Formula & Symmetry & System & Theory & Remark & Result \\
\hline
InAu3Sn(100) surface & No. 59 & 5.5 Å thick & PBEsol & doubtful & density of states within about 0.2 eV of the Fermi level 0.450 states/eV per atom \\
Ti4FePd3(110) surface & No. 123 & 6.0 Å thick & HSE06 & - & work function 4.09 eV \\
Ca3InGa & - & thin (001)-oriented layer, approximately 8 Å in thickness, {110}-oriented with respect to the parent tetragonal axes & HSE06 & - & density of states within about 0.2 eV of the Fermi level 0.619 states/eV per atom \\
CuSbSe & No. 62 & neutral Sb-on-Se antisite, 24-atom supercell, elemental reference states & HSE06 & doubtful: it includes the strain energy of another functional's geometry & defect formation energy 1.37 eV \\
CoPt2Ni2(11-20) surface & No. 160 & 9.2 Å thick & PBEsol & - & surface energy 2.27 J/m2 \\
CsMg3CdAs3 & No. 25 & neutral Mg monovacancy (site 1 of 3), cell size N_atoms = 32 & HSE06 & - & computed widest gap near the Fermi level 1.740 eV; computed gap between filled and empty levels 0.000 eV \\
Sr2IrPtSn4 & No. 38 & - & HSE06 & - & volume 24.6 Å³/atom \\
Hf3Zr4N7 & R3 & neutral Zr vacancy (site 1 of 2), 28-atom cell & PBEsol & - & density of states within about 0.4 eV of the Fermi level 0.247 states/eV per atom \\
Cs2RhF4Cl2(100) surface & No. 139 & 10.4 Å thick & PBEsol & - & largest spin moment on one atom 0.626 μB \\
FrRb4H5 & No. 71 & Cl-for-H substitution (site 1 of 3), 1 out of 15 & DD-RSH-CAM & - & computed widest gap near the Fermi level 5.598 eV; computed gap between filled and empty levels 5.598 eV \\
Ta3Sn & No. 223 & Na-for-Ta substitution, 1 out of 24 & r²SCAN+SOC & doubtful: it includes the strain energy of another functional's geometry & substitution energy 2.28 eV \\
MnFePd3Ni3 & No. 99 & neutral Ni-on-Mn antisite, cell size N_atoms = 32 & r²SCAN & - & density of states within about 0.4 eV of the Fermi level 0.654 states/eV per atom; spin polarisation near the Fermi level -54.76 %; net spin moment of the cell 38.04 μB; largest spin moment on one atom 4.069 μB \\
WGe2 & No. 139 & Bi-for-W substitution, 1 out of 9 & HSE06 & doubtful: it includes the strain energy of another functional's geometry & substitution energy 5.05 eV \\
MgMnCo3O8 & C2 & neutral O interstitial, 26-atom cell, from the pure elements & PBEsol & - & defect formation energy 1.31 eV \\
Mg3ScPt12 & No. 123 & neutral Mg-on-Pt antisite (site 3 of 5), cell size N_atoms = 32 & r²SCAN & - & mean outward shift of the defect site's first shell of neighbours -0.010 Å; largest shift of a host atom 0.032 Å \\
Rb2LiRhBr6(10-10) surface & No. 164 & 6.3 Å thick & r²SCAN+rVV10 & - & electron affinity 3.75 eV \\